Calculated properties

PBEsol ΔSCF on r2SCAN+rVV10 geometries gives a surface Mo atom (bonded to 10 Mo, and to 5 C of the adsorbate; 0.3 Å above the adsorbate-free surface's top heavy atom) beside the adsorbed product of the step C5H5* → C5H4* + H* (earlier: Cp is adsorbed alone) on bare Mo(110) (coverage 0.89 per nm²) (remark: its lab check passed, but had no case like this; the product may have lower forms) a Mo 3d5/2 core-level binding energy (CLBE, Fermi-level reference, aligned to one measured peak) of 228.10 eV and a ΔBE(Mo 3d5/2) vs. the substrate peak of 0.20 eV.